Computed values

Ba2IrO4 in I4/mmm, (100) surface, 4.0 Å film
functional: r2SCAN meta-GGA
N(E) within ~0.2 eV of E_F: 0.642 states/eV per atom

AsCa2NZn(1 0 0) surface in P21/m, #11, slab thickness = 12.7 Å
functional: r2SCAN meta-GGA
calculated electronic band gap: 0.85 eV

In5Ni2Zr(1 0 0) surface in I4/mmm, #139, slab thickness = 10.8 Å
functional: SevenNet-l3i5 (machine-learned potential)
surface formation energy: 0.73 J/m²

Au8Sn in I4/mmm, #139
functional: GGA-PBEsol
B_0: 153 GPa

InGaSe2Te2 in P1
functional: r2SCAN meta-GGA
CBM effective mass: 0.23 mₑ

Al3CuSi2Y3(10-10) surface in P-62m, #189, slab thickness = 17.8 Å
functional: GGA-PBEsol
workfunction: 2.98 eV

Br2Cl4Cs2Mo in I4/mmm, #139
functional: r2SCAN meta-GGA
largest local magnetic moment (spin contribution): 1.505 μ_B

CuS3ScSn in Cmc21, #36
functional: r²SCAN+SOC
CBM effective mass: 0.75 mₑ

Co2IrPt in R-3m, #166
functional: PET-OMat-S (machine-learned potential)
remark: without LO-TO splitting
highest Γ-point phonon frequency: 246 cm^-1

Ti3WO8 in P2
functional: r2SCAN meta-GGA
formation enthalpy: -2.99 eV per atom

CaLaMg2 in Fm-3m, #225, Sc_Ca, 1 out of 8
functional: r2SCAN meta-GGA
substitution energy E_sub: 0.29 eV

HfO2(1 0 0) surface in P42/nmc, #137, slab thickness = 5.3 Å
functional: optB88-vdW
remark: doubtful: the cell's symmetry or starting geometry may have kept it from a lower structure
VBM depth below vacuum: 5.13 eV

Ba2IrPdIn4 in Amm2, (010) surface, 9.0 Å film
functional: HSE06 hybrid DFT
N(E) within ~0.2 eV of E_F: 0.406 states/eV per atom

Ti3FeCoIr in I4/mmm
functional: GGA-PBEsol
N(E) within ~0.4 eV of E_F: 0.794 states/eV per atom
spin polarization P close to the Fermi level: 25.31 %
largest local magnetic moment (spin contribution): 1.120 μ_B
ΔE_mix vs. P4/mmm Ti3FeIr2 and P4/mmm Ti3FeCo2: -16.01 meV/atom

Hf2ZrMo3N6 in P-62m, (10-10) surface, 8.8 Å film
functional: vdW-DF-C09
workfunction: 3.82 eV

Bi4Sb2SeTe8 in P3m1, #156, neutral Sb_i, supercell size: 45 atoms, reference: pure elements
functional: r²SCAN+D3(BJ)
formation energy E_f: 2.40 eV

MnNi2Sc3(1 1 0) surface in P4/mmm, #123, slab thickness = 6.6 Å
functional: HSE06 hybrid DFT
calculated electronic band gap: 0.00 eV

CaMg5Sn6(0 1 0) surface in C2/m, #12, slab thickness = 14.3 Å
functional: rev-vdW-DF2
N(E) within ~0.2 eV of E_F: 0.421 states/eV per atom

AlAs6GaIn4 in Pm, #6, neutral H_i, supercell size: 24 atoms, reference: pure elements
functional: HSE06 hybrid DFT
remark: doubtful: it includes the strain energy of another functional's geometry
formation energy E_f: 1.61 eV

Sc4Si3 in I-43d, #220
functional: GGA-PBEsol
N(E) within ~0.4 eV of E_F: 0.521 states/eV per atom

CdS2Zn(0 1 0) surface in Cm, #8, slab thickness = 7.9 Å
functional: HSE06 hybrid DFT
VBM depth below vacuum: 6.67 eV

Ba3SSeTe in P2/m, #10
functional: r2SCAN meta-GGA
B_0: 37 GPa

scheelite-type ScVO4 in I41/a, (001) surface, 13.2 Å film
functional: r2SCAN meta-GGA
electron affinity: 5.34 eV

Co2LaZn5, (010)-cut slab, film thickness ~7 Å, plane indexed on the ordered lattice, Ag replacing the outermost Zn atoms
functional: TM
remark: doubtful
N(E) within ~0.2 eV of E_F: 0.691 states/eV per atom